| formula | space group | case | method | remark | result | lab value |
|---|---|---|---|---|---|---|
| TiAg2Sb | P4/mmm | - | MS-B86bl | - | atomic volume 18 Å³ per atom | - |
| AlAs | - | - | AFQMC | - | energy of cohesion 3.885 eV/atom | cohesive energy = 3.78 eV per atom (bulk 3D crystal) |
| AlInO6TiZn | R3, rhombohedral | - | DFT-LDA | - | formation energy from the elements -2.6 eV/atom | - |
| HgMnS2 | Pmc21, orthorhombic | - | HSE03 | not the ground state | largest local magnetic moment (spin contribution) 4.502 μB | - |
| Ga8NP7 | P-4m2 | on the lattice of Al8NP7 | r²SCAN | - | mean distance to the closest neighbouring atom 2.236 Å; average first-shell bond length around the Ga site 2.280 Å | - |
| KNa2O4V | I-42m, tetragonal | at 5 GPa | r²SCAN | - | lowest q = 0 optical phonon frequency ν_opt (minus sign if imaginary) 146.4 cm⁻¹ | - |
| InN2ZnZr4 | P-6m2, hexagonal | on the lattice of Ti4ZnInN2 | DFT-LDA | - | N(E) within ~0.2 eV of E_F 0.428 states/eV per atom | - |
| TiTaCoAl5 | P4/mmm | - | AM05 | not the ground state | net magnetization 0.2 μ_B/atom | - |
| AlAuLiSc | F-43m, cubic | - | HSE | - | theoretical energy band gap 0.6 eV | - |
| N3Ta2W | P-62c, hexagonal | - | HSE | - | incompressibility 342 GPa | - |
| Al2AsGa2Sb3 | P3m1, trigonal | - | PET-OMat-S (machine-learned potential) | - | Hill-averaged shear modulus G_H 28.36 GPa; Young's modulus (Voigt–Reuss–Hill average) 71.14 GPa; C11 88.18 GPa; C12 32.31 GPa; C13 22.06 GPa; C33 105.1 GPa | - |
| CuGaIrPd | F-43m, cubic | +1% biaxial strain in the (001) plane | rev-vdW-DF2 | - | atomic volume 14 Å³ per atom | - |
| Ge3Si2Sn | I-4m2, tetragonal | - | PET-OMat-S (machine-learned potential) | - | incompressibility 60 GPa | - |
| GaSiSr2 | Amm2, orthorhombic | - | HSEsol | - | atomic volume 29 Å³ per atom | - |
| Cu4LiTi | F-43m, cubic | - | HSE | - | VRH Poisson's ratio 0.291; longitudinal sound velocity v_l (polycrystalline) 5.211 km s⁻¹; transverse elastic wave velocity in the polycrystal 2.831 km s⁻¹; elastic Debye temperature θ_D 395.6 K | - |
| CaSn2 | P-3m1, trigonal | - | GGA-PBEsol | - | Hill-averaged shear modulus G_H 16.86 GPa; Young's modulus (Voigt–Reuss–Hill average) 44.32 GPa; C11 76.01 GPa; C12 36.12 GPa; C13 26.73 GPa; C33 44.58 GPa | - |
| SSe3SnZr | P3m1, trigonal | at 2 GPa | rVV10 | - | lowest q = 0 optical phonon frequency ν_opt (minus sign if imaginary) 29.57 cm⁻¹ | - |
| HgAt2 | Cmc21 | - | HISS | - | theoretical energy band gap 2.3 eV | - |
| CaAl2Se4 | I422 | - | GGA-PBEsol | - | Hill-averaged shear modulus G_H 21.30 GPa; Young's modulus (Voigt–Reuss–Hill average) 53.82 GPa; C11 49.41 GPa; C12 30.08 GPa; C13 19.65 GPa | - |
| CsLiO4Os | I-4, tetragonal | - | GGA-PBEsol | - | C33 31.35 GPa; C44 4.02 GPa; VRH Poisson's ratio 0.318; longitudinal sound velocity v_l (polycrystalline) 2.348 km s⁻¹; transverse elastic wave velocity in the polycrystal 1.214 km s⁻¹; elastic Debye temperature θ_D 146.5 K | - |
| F6HgPdTl2 | C2/m, monoclinic | - | r²SCAN | - | reciprocal of the direction-averaged inverse hole effective mass 1.392 m_0 | - |
| AgCu2Ti | Fm-3m, cubic | - | DFT-LDA | - | formation energy from the elements 0.0 eV/atom | - |
| MgZrRhIn | F-43m | - | r²SCAN | doubtful: two programs disagree under PBEsol | λ_e-ph 0.788 | - |
| BeCdP4Sn2 | I-4, tetragonal | - | r²SCAN | - | formation energy from the elements -0.2 eV/atom | - |
| Al3CuRh2 | Cmmm, orthorhombic | - | PBEsol+DMFT | - | maximum PM-phase persistent d-shell moment 0.054 μB; instantaneous d-shell moment (maximum over sites) 1.100 μB; QP mass enhancement 1.055 | - |
| AuCaCuLa | P3m1, trigonal | - | optPBE-vdW | - | formation energy from the elements -0.4 eV/atom | - |
| P3Sb | R3, rhombohedral | - | r²SCAN | - | lowest q = 0 optical phonon frequency ν_opt (minus sign if imaginary) 147.0 cm⁻¹; direction-averaged lattice contribution to the thermal conductivity at 300 K 11.53 W/m-K; 300 K lattice thermal conductivity (LTC) transverse to the c axis 11.26 W/m-K; κ_L,c(300 K) 12.07 W/m-K; average lattice thermal conductivity of the isotopically pure crystal at 300 K 11.60 W/m-K | - |
| AlO4V | Fd-3m, cubic | - | HSE | - | theoretical E_g (direct) 4.643 eV; reciprocal of the direction-averaged inverse hole effective mass 1.351 m_0; Hill-averaged shear modulus G_H 62.72 GPa; Young's modulus (Voigt–Reuss–Hill average) 170.9 GPa; VRH Poisson's ratio 0.363 | - |
| LaGa6Pd | P4/mmm | - | GGA-PBEsol | - | atomic volume 19 Å³ per atom | - |
| HgMg3S4 | P-43m, cubic | - | DFT-LDA | - | incompressibility 63 GPa | - |
| CdCu2S2Se2Sn | C2, monoclinic | +0.75% biaxial strain in the (001) plane | PET-OMAD-S (machine-learned potential) | without LO-TO splitting | highest-frequency Γ mode without LO–TO splitting 311 cm⁻¹ | - |
| Rb2ZnGeTe4 | I-42m | - | GGA-PBEsol | doubtful | static dielectric constant κ 12 | - |